{"compound": "monoclinic perovskite bismuth scandium oxide", "method": "r2SCAN", "work of adhesion at the interface with Ag(001) calculated with the r2SCAN functional [J/m^2]": 0.26, "interface energy γ_int with the (001) face of silver from r²SCAN [J/m^2]": 1.49, "ratio of work of adhesion to work of cohesion for the interface with Ag(001) (DFT-r2SCAN)": 0.13}
{"compound": "zinc aluminum sulfide (Zn3Al2S6)", "space_group": "C2", "system": "partner: Ag(001)", "method": "r2SCAN", "work of adhesion at the interface with Ag(001) calculated with the r2SCAN functional [J/m^2]": 0.58}
{"compound": "Sc6SeO12", "space_group": "R-3", "method": "r2SCAN", "work of adhesion at the interface with Ag(001) calculated with the r2SCAN functional [J/m^2]": 0.84, "interface energy γ_int with the (001) face of silver from r²SCAN [J/m^2]": 1.13, "ratio of work of adhesion to work of cohesion for the interface with Ag(001) (DFT-r2SCAN)": 0.42}
{"compound": "MgZn2Te3", "space_group": "Cc", "method": "r2SCAN", "work of adhesion at the interface with Ag(001) calculated with the r2SCAN functional [J/m^2]": 0.47, "ratio of work of adhesion to work of cohesion for the interface with Ag(001) (DFT-r2SCAN)": 0.23}